{"formula": "isolated Ti adatom on strained Au(111) (in-plane εxx = εyy = −1.5%)", "xc": "r2SCAN+rVV10", "remark": "this method missed its lab check on metal adatoms; the adatom is metastable, as it's lower once it enters or rearranges the surface", "ΔE_ads from the free atom (negative = exothermic) [eV]": -3.562}
{"formula": "isolated titanium adatom on the (100) surface of copper subjected to 3% tensile biaxial strain", "xc": "PBEsol", "remark": "the same calculation in r2SCAN+rVV10 missed its lab check on metal adatoms", "ΔE_ads from the free atom (negative = exothermic) [eV]": -4.216}